Simulation summary

Q: What does r²SCAN give for cleavage fracture on (10-10) planes in Si (P63/mmc) (hexagonal-diamond structure, d = 2.21 Å between the planes either side of the cut)?
A: The rigid separation energy (at a rigid opening of 0.15 Å) is 0.102 J/m², the rigid separation energy (at a rigid opening of 0.3 Å) is 0.345 J/m², the rigid separation energy (at a rigid opening of 0.45 Å) is 0.661 J/m², the rigid separation energy (at a rigid opening of 0.6 Å) is 1.010 J/m², the rigid separation energy (at a rigid opening of 0.8 Å) is 1.475 J/m² and the rigid separation energy (at a rigid opening of 1.05 Å) is 1.996 J/m².

Q: What does r²SCAN give for Ag dissolved in MoP (P-6m2) (chemical-potential range limited by precipitation of the pure elements or by vacancies forming spontaneously, without other compounds as competing phases) (remark: not checked against measurements)?
A: The equilibrium activation energy of diffusion as an interstitial, from its most stable site (Mo-rich) is 5.66 eV and the equilibrium activation energy of diffusion as an interstitial, from its most stable site (P-rich) is 6.50 eV.

Task: estimate the transition-state theory on r2SCAN+rVV10 result for the reaction Hf-O + H2S → Hf-SH + H-O of one molecule with one Hf-O bond in amorphous phase of HfO2 (single reaction site picked for a low TS: breaking bond 2.12 Å, first shell of attacked Hf 7 O, first shell of leaving O 3 Hf, angles to the bond at leaving atom 103° and 141°) (remark: not checked against measurements; a learned potential made the glass; other bonds change too; the search is unsure in glasses with a metal; the attacked bond doesn't fully break; a higher saddle may lie on the way; no tunnelling or back reaction).
Answer: log10 of the rate constant in s⁻¹ (once the molecule is beside the bond, 400 °C) 6.7, log10 of the rate per bond in s⁻¹ (in equilibrium with the gas at 1 bar, 400 °C) -5.2, log10 of the rate constant in s⁻¹ (once the molecule is beside the bond, 900 °C) 9.5 and log10 of the rate per bond in s⁻¹ (in equilibrium with the gas at 1 bar, 900 °C) -1.1

Task: estimate the RPBE//rev-vdW-DF2 result for the reaction Rh(cod)(Cp)* → Rh(cod)* + (Cp)* on Rh(111) precovered with 5.7 NH per nm² (1.57 nm² cell, cod: 1,5-cyclooctadiene) (remark: the barrier may be too high, as the path starts above the reactants' lowest state; a lower path may have been missed).
Answer: energy of the transition state relative to the gas-phase reactant 3.32 eV

Task: estimate the rev-vdW-DF2 result for the surface reaction Ir(CH2CHCH2)3_ads → Ir(CH2CHCH2)2(CH2CHCH)_ads + H_ads on Ir(111) with 3.1 × 10¹⁴ cm⁻² of preadsorbed CH2CHCH2 (A = 1.61 nm²) (remark: the barrier may be far too high, as the path may not begin at the reactant's lowest pose).
Answer: C-H distance in the transition state (breaking bond) 1.53 Å, magnitude of the transition state's imaginary frequency (rigid slab) 687 cm-1, net Bader charge on the adsorbate in the transition state -0.24 e and zero-point correction to the forward barrier -0.11 eV

Q: What does PBEsol at r2SCAN's lattice give for the (Mg_Al + H_i) complex in AlN (charge 0, Cs symmetry, local vibrational mode: the highest of 3, mainly a stretch of N-H)?
A: The harmonic wavenumber is 3064 cm-1.

Task: estimate the optB88-vdW//rev-vdW-DF2 result for (CH3)3CNH2 adsorbed on the Mo(110) surface precovered with 5.3 × 10^14 I atoms/cm² (A = 1.12 nm²) (remark: the same calculation in rev-vdW-DF2 missed its lab check on clean surfaces).
Answer: adsorption energy (negative if bound) -0.80 eV and change in adsorption energy from the clean surface (positive if weaker) 0.61 eV

Task: estimate the r²SCAN result for the (Ca_Ga + V_Ga) complex in β-Ga2O3 (first Ga site 4-coordinate by O, mean 1.84 Å, second Ga site 4-coordinate by O, mean 1.84 Å, spin-only moments 3 μB (charge +3) and 4 μB (charge +2)) (remark: it has rearranged away from the named sites; the same atoms are lower as another defect; the spin is unsure; one charge is never the lowest (negative U); one charge would lose its carrier to a band; this method missed its lab check).
Answer: transition level above valence band (+3/+2) -0.55 eV and transition level below conduction band (+3/+2) 3.57 eV

Q: What does r2SCAN+rVV10 give for the etch step (*O)2SiF2 + Cl(g) → (*O)SiClF2 + *O• (Cl• breaking the Si-O back bond, from the Si side; once the site has reacted with 1 HF) on SiO2(101) (α-cristobalite) with 4.9 F nm⁻² (cell area 1.63 nm²)?
A: The Bader charge of the reacting O atom at the transition state is -1.08 e, the Bader charge of the reacting Si atom at the transition state is 3.33 e and the Bader charge of the reacting Cl atom at the transition state is -0.70 e.

Q: What does RPBE on r2SCAN geometries give for the Y_Ti defect in Ti2AlN (P63/mmc) (remark: not checked against measurements)?
A: The solution energy (against bulk Y and bulk Ti) is 1.56 eV.

Q: What does r²SCAN give for a Ga atom (bonded to 4 O; 3.77 Å from the defect) at an O vacancy (charge +2; the missing O was bonded to 2 Ga and 1 Zn; nearest metals Zn at 1.9 Å, Ga at 2.5 Å, Ga at 2.8 Å, Ga at 2.8 Å and Ga at 3.2 Å) in amorphous Ga-Zn-O with Ga:Zn = 2:1 (remark: such values missed their lab check; a learned potential made the glass)?
A: The quadrupole coupling C_Q of ⁷¹Ga is 11.2 MHz and the field-gradient asymmetry η is 0.70.

Task: estimate the rev-vdW-DF2 result for the reaction Ti(N(CH3)2)3(Cp)* → Ti(cyclo[CCHCHCHCH])(N(CH3)2)3* + H* on Si/Ti-terminated C54-TiSi2(131) (axes a < b < c) (remark: this method puts whole depositions too far uphill; an adsorbate's ring lies on the surface, and has nearly left its metal).
Answer: reaction energy (each species adsorbed separately) -0.66 eV

Q: What does r²SCAN give for an O atom (bonded to 2 In and 2 Ga; 3.91 Å from the defect) at an O vacancy (charge +2; the missing O was bonded to 3 In; nearest metals In at 2.2 Å, In at 2.3 Å, In at 2.5 Å, In at 3.4 Å and In at 3.4 Å) in amorphous In-Ga-O with In:Ga = 2:1 (remark: such values missed their lab check; a learned potential made the glass)?
A: The quadrupole coupling C_Q of ¹⁷O is -1.40 MHz and the field-gradient asymmetry η is 0.76.

Task: estimate the r2SCAN+rVV10//rev-vdW-DF2 result for the reaction Si3H8* + Br* → SiH3SiH2SiH2* + HBr* on Mo/Si-terminated tetragonal MoSi2(110) (remark: not checked against measurements; an adsorbate has partly split; a bond is so stretched that an adsorbate may be little more than its pieces).
Answer: reaction energy (each species adsorbed separately) 1.09 eV

Q: What does HSE give for the (Ga_Sn + Ga_Sn) complex in rutile SnO2 (P42/mnm) (charge -1, spin 1/2, about Cs symmetry, nucleus: Ga with 6 O at 1.92 to 2.17 Å, part of the defect, 2.17 Å from the atom with the most spin) (remark: the isotropic part lacks core polarization)?
A: The isotropic ⁶⁹Ga hyperfine coupling a is -32.1 MHz and the axial ⁶⁹Ga hyperfine coupling b (A∥ = a + 2b) is -0.24 MHz.

Q: What does HSE06 on r2SCAN geometries give for InGaZnO4 (R3m) with Te on 11.1% of the Ga sites (1.4×10²¹ cm⁻³) (crystal with Ga and Zn in separate layers, periodic array of neutral dopants, at the undoped r2SCAN lattice, site symmetry m, no spin-orbit coupling) (remark: not checked against measurements; another form is close in energy, and other methods may prefer it)?
A: The mean energy of the minority-spin Te p level in the conduction band (above the valence band edge) is 3.80 eV, the bottom of the minority-spin Te p level in the conduction band (above the valence band edge) is 3.73 eV, the top of the minority-spin Te p level in the conduction band (above the valence band edge) is 3.84 eV, the filling of the minority-spin Te p level in the conduction band is 0.0 % and the share on Te of the minority-spin Te p level in the conduction band is 50 %.